{"compound": "BSb", "space_group": "No. 42", "system": "2D slab, 3 monolayers", "method": "r2SCAN", "remark": "doubtful: the cells may differ in a second way, such as a distortion that only some of them made, so their differences needn't come from the stated change", "ionization potential (IP) [eV]": 5.03}
{"compound": "Zn8SeS6O", "space_group": "F-43m", "method": "MACE-MPA-0 (machine-learned potential)", "mean atomic volume [Å³ per atom]": 19.5}